DFT results

Formula & Space group & Case & Theory & Remark & Result \\
\hline
MnAu14Ge & Amm2 & point defect Va_Au⁰ (site 4 of 7), periodic cell with 32 atoms & HISS & doubtful & total spin moment per cell 8.884 μB \\
RbSnBi & P63mc & point defect Ga_Sn, on 1 of 8 sublattice sites & r2SCAN+rVV10 & doubtful: the moment doesn't fit the electron count, so bands are partly filled on this k-mesh & total spin moment per cell 0.778 μB; max. atomic spin moment ms 0.145 μB \\
ordered Ga0.5Al0.5Te0.5S0.5 & P3m1 & point defect Sb_Te, on 1 of 9 sublattice sites & r2SCAN+rVV10 & doubtful: the moment doesn't fit the electron count, so bands are partly filled on this k-mesh & total spin moment per cell 0.556 μB; max. atomic spin moment ms 0.089 μB \\
CaMnGe2O7 & C2 & point defect Ar_i⁰, periodic cell with 33 atoms & DD-PBE0 & - & total spin moment per cell 9 μB; max. atomic spin moment ms 2.696 μB \\
Rb2PuO2Cl4 & C2/m & point defect N_O, N doping level: 12.5% & r2SCAN0 & - & total spin moment per cell 7 μB; max. atomic spin moment ms 2.307 μB \\
chalcopyrite ZnSiAs2 & I-42d & Mn substituting for Zn, 1 in 10 & r²SCAN & - & total spin moment per cell 5 μB; max. atomic spin moment ms 4.275 μB \\
Ruddlesden-Popper Ba2ZrO4 & - & point defect Si_O (next to 1 Zr), on 1 of 20 sublattice sites & PBEsol & - & total spin moment per cell 2 μB; max. atomic spin moment ms 0.873 μB \\
Ba2TiSnO6 & Fm-3m & point defect F_O, on 1 of 24 sublattice sites & r²SCAN & - & total spin moment per cell 1 μB; max. atomic spin moment ms 0.393 μB \\
RbCrSe2 & R3m & point defect Cu_i⁰, periodic cell with 28 atoms & r²SCAN & - & total spin moment per cell 22 μB; max. atomic spin moment ms 3.328 μB \\
GaSe & P-6m2 & Hf substituting for Ga (site 1 of 2), 1 in 16 & r2SCAN+D3(BJ) & - & total spin moment per cell 1 μB; max. atomic spin moment ms 0.333 μB \\
MnAl & Pm-3m & Hf substituting for Mn, 1 in 16 & r²SCAN & doubtful & total spin moment per cell 49.93 μB \\
SiS2 (silicon(IV) sulfide) & P21/c & point defect Cr_Si, on 1 of 12 sublattice sites & rVV10 & - & total spin moment per cell 2 μB; max. atomic spin moment ms 1.770 μB \\
ordered CaGe0.5Si0.5N2 & I-4 & point defect Bi_Si, on 1 of 4 sublattice sites & mBJ & - & total spin moment per cell 1 μB; max. atomic spin moment ms 0.195 μB \\
ordered Sc0.4In0.4Ga0.2N & R-3m & point defect Va_Sc⁰, periodic cell with 30 atoms & PBEsol & doubtful: the moment doesn't fit the electron count, so bands are partly filled on this k-mesh & total spin moment per cell 0.756 μB; max. atomic spin moment ms 0.130 μB \\
beta-trisilicon tetranitride & P63/m & point defect Li_Si, on 1 of 18 sublattice sites & HLE16 & - & total spin moment per cell 3.001 μB; max. atomic spin moment ms 0.648 μB \\
half-Heusler TiPtGe & - & point defect Mo_Pt, on 1 of 8 sublattice sites & LDA & doubtful: the moment doesn't fit the electron count, so bands are partly filled on this k-mesh & total spin moment per cell 1.793 μB; max. atomic spin moment ms 0.280 μB \\
D03 Fe3Ga & - & point defect Hg_Ga, Hg doping level: 12.5% & AM05 & - & total spin moment per cell 48.46 μB; max. atomic spin moment ms 2.422 μB \\
Bi2Si3O9 & P63/m & Ti substituting for Bi, 1 in 4 & r²SCAN & - & total spin moment per cell 0.999 μB; max. atomic spin moment ms 0.839 μB \\
In3AlP2As2 & C2 & neutral P-on-In antisite (site 2 of 2), 32-atom cell & r²SCAN & doubtful & total spin moment per cell 0.222 μB; max. atomic spin moment ms 0.029 μB \\
wolframite-type MgWO4 & P2/c & Rh substituting for Mg, 1 in 4 & PBE0 & - & total spin moment per cell 1 μB \\
Ba2MgB2S6 & C2/m & point defect Va_B⁰, periodic cell with 33 atoms & r2SCAN+D4 & - & total spin moment per cell 1 μB; max. atomic spin moment ms 0.209 μB \\
In3Al4P6As & Cm & point defect Va_In⁰ (site 2 of 3), periodic cell with 42 atoms & r²SCAN & doubtful: the moment doesn't fit the electron count, so bands are partly filled on this k-mesh & total spin moment per cell 2 μB; max. atomic spin moment ms 0.462 μB \\
ZnInF5 & C2/c & point defect Se_F (site 1 of 3), on 1 of 20 sublattice sites & r²SCAN & - & total spin moment per cell 1 μB; max. atomic spin moment ms 0.613 μB \\
Ni5AuCu2In4 & P3m1 & point defect Co_Cu (next to 3 Au, 5 In and 6 Ni), on 1 of 6 sublattice sites & r2SCAN+rVV10 & doubtful & total spin moment per cell 2.482 μB \\